At the r²SCAN level, Ir2Tl5 (C2/c) shows a calculated density of 14.06 g/cm³, an avg. NN distance rNN of 2.748 Å, an a of 14.82 Å, a unit-cell parameter b of 6.338 Å, a lattice parameter c of 7.202 Å and a cell angle beta (conventional cell) of 100.8 °.
At the GGA-PBEsol level, La2Y2In2O (I4/mmm) shows a calculated density of 6.311 g/cm³, an avg. NN distance rNN of 2.735 Å, an a of 4.690 Å, a lattice parameter c of 16.78 Å and a mean distance between the yttrium site and the 2 closest atoms of 2.345 Å.
At the r²SCAN level, ordered InAs0.25Sb0.75 (R3m) shows a calculated density of 5.570 g/cm³, an avg. NN distance rNN of 2.763 Å, an a of 4.560 Å, a lattice parameter c of 44.67 Å and a mean distance between the arsenic site and the 4 closest atoms of 2.720 Å.
At the r²SCAN level, CaAg2GeO4 (I222) shows a calculated density of 5.760 g/cm³, an avg. NN distance rNN of 1.988 Å, an a of 6.069 Å, a unit-cell parameter b of 6.105 Å, a lattice parameter c of 6.107 Å and a mean distance between the calcium site and the 4 closest atoms of 2.384 Å.
At the r²SCAN level, PbTiSe3 (Amm2) shows a calculated density of 5.980 g/cm³, an avg. NN distance rNN of 2.484 Å, an a of 4.871 Å, a unit-cell parameter b of 7.144 Å, a lattice parameter c of 7.851 Å and a mean distance between the titanium site and the 6 closest atoms of 2.624 Å.
At the r²SCAN level, WMo2CrC4 (Cm) shows a calculated density of 9.953 g/cm³, an avg. NN distance rNN of 2.136 Å, an a of 5.759 Å, a unit-cell parameter b of 11.10 Å, a lattice parameter c of 5.742 Å and a cell angle beta (conventional cell) of 120.1 °.
At the r2SCAN+D3(BJ) level, SbGa3Se6 (P2_1/m) shows a calculated density of 5.349 g/cm³, an avg. NN distance rNN of 2.470 Å, an a of 10.93 Å, a unit-cell parameter b of 3.821 Å, a lattice parameter c of 12.61 Å and a cell angle beta (conventional cell) of 108.3 °.
According to r²SCAN, K2Ag2TiS4 (C2) has a calculated density of 3.348 g/cm³, an avg. NN distance rNN of 2.512 Å, an a of 11.48 Å, a unit-cell parameter b of 12.26 Å, a lattice parameter c of 7.258 Å and a cell angle beta (conventional cell) of 114.1 °.